DFT results

* an As vacancy with added F near the interface of Al2O3 on cation-terminated In0.5Ga0.5As(001), 2.0 Å into the In0.5Ga0.5As from interface 1, the upper cation-terminated (001) face of In0.5Ga0.5As against Al2O3: HISS (remark: one site in one model; includes a wider rearrangement of the stack; its depth differs with its charge; not checked against measurements) binding energy Eb referenced to an isolated F atom, positive for a bound state, with the defect charge unchanged at +1 4.13 eV